DFT results

DD-RSH-CAM predicts that Rh on Al's site in AlSb in F-43m has a d$_{min}$(Rh–Sb), q = -2 of 2.57 Å and a displacement of Rh from the lattice site in charge state -2 of 0.23 Å.